DFT results

Sr2CaWO6 (P21/c), Pm-on-Ca substitution, optimal growth conditions for forming the defect by r²SCAN with HSE06 band edges (remark: further charges may be stable) -> defect formation energy E^f for a mid-gap Fermi level -1.18 eV
AuNb4P2S20 (C2/c) by HSE06 -> calculated band-gap energy 0.3 eV
Zr2Co12P7 (P-6) by r²SCAN+SOC -> MAE per unit volume 0.38 MJ/m³, magnetic anisotropy energy (MAE) 0.094 meV per magnetic atom, anisotropy field 2.7 T, magnetic hardness parameter √(K/(μ₀M_s²)) 1.92, upper bound on (BH)_max 26 kJ/m³
AlSnSbO6 (P-31c), Nb-on-Sn substitution, optimal growth conditions for forming the defect by r²SCAN with HSE06 band edges (remark: further charges may be stable) -> defect formation energy E^f for a mid-gap Fermi level -0.64 eV